| Compound | Symmetry | Case | Functional | Remark | Initial-state chemical shift of the oxygen 1s binding energy for one atom 3.3 Å from the centre of the defect, referenced to the perfect lattice [eV] | Initial-state chemical shift of the oxygen 1s binding energy for one atom 3.5 Å from the centre of the defect, referenced to the perfect lattice [eV] | Initial-state chemical shift of the oxygen 1s binding energy for one atom 3.6 Å from the centre of the defect, referenced to the perfect lattice [eV] | Initial-state chemical shift of the oxygen 1s binding energy for one atom 3.7 Å from the centre of the defect, referenced to the perfect lattice [eV] | Initial-state chemical shift of the oxygen 1s binding energy for one atom 3.9 Å from the centre of the defect, referenced to the perfect lattice [eV] |
|---|---|---|---|---|---|---|---|---|---|
| alpha-quartz SiO2 | P3221 | S on O's site next to interstitial Cu, charge +1 | r²SCAN | such values missed their lab check | 1.04 | 0.77 | 0.86 | 0.54 | 0.89 |